| formula | case | theory | remark | result |
|---|---|---|---|---|
| a-InGaZnO (In:Ga:Zn = 1:1:2) | O atom (bonded to 2 In and 1 Zn; 3.58 Å from the defect) at an O vacancy holding one H (charge +1; as H on metal; the missing O was bonded to 1 Ga and 2 Zn; nearest metals Zn at 1.7 Å, Zn at 1.8 Å, Ga at 2.6 Å, Zn at 3.1 Å and Ga at 3.2 Å) | DFT-r2SCAN | such values missed their lab check; a learned potential made the glass | ¹⁷O quadrupolar coupling constant C_Q 5.24 MHz; EFG asymmetry parameter η 0.62 |
| melt-quenched amorphous InGaZnO<sub>4</sub> (quench rate 270 K/ps) | O atom (bonded to 1 In and 3 Zn; 3.90 Å from the defect) at an O vacancy holding one H (charge -1; as H on metal; the missing O was bonded to 2 In and 2 Zn; nearest metals Zn at 1.8 Å, In at 2.1 Å, Zn at 2.1 Å, In at 2.4 Å and Ga at 3.3 Å) | LAK on r2SCAN geometries | such values missed their lab check; a learned potential made the glass; it may ionize in a larger cell; metals trap two of the electrons, and in HSE06 such forms are almost never as stable as charge +1 | ¹⁷O quadrupolar coupling constant C_Q 1.20 MHz |
| a-InGaZnO (In:Ga:Zn = 4:1:1) | O atom (bonded to 2 In, 1 Ga and 1 Zn; 2.85 Å from the defect) at an O vacancy holding one H (charge +1; as H on metal; the missing O was bonded to 2 In, 1 Ga and 1 Zn; nearest metals In at 2.1 Å, Ga at 2.1 Å, In at 2.2 Å, Zn at 2.4 Å and Zn at 3.4 Å) | LAK on r2SCAN geometries | such values missed their lab check; a learned potential made the glass | ¹⁷O quadrupolar coupling constant C_Q -4.13 MHz |
| non-crystalline In-Ga oxide of metal composition In:Ga = 1:1 | O atom (bonded to 1 In and 2 Ga; 3.92 Å from the defect) at interstitial H (charge -1; as a hydroxyl; nearest metals Ga at 2.3 Å, In at 2.5 Å, In at 2.8 Å, In at 3.1 Å and In at 3.4 Å) | HSE06 on r2SCAN geometries | such values missed their lab check; a learned potential made the glass; metals trap two of the electrons, and in HSE06 such forms are almost never as stable as charge +1; includes a lasting rearrangement of the glass | ¹⁷O quadrupolar coupling constant C_Q 6.68 MHz |